DFT results

Task: estimate the r2SCAN meta-GGA result for the (100) surface plane of orthorhombic BaCaSi (#62) (Ba-terminated, with Ca beneath, from the bulk band edges).
Answer: EA 1.5 eV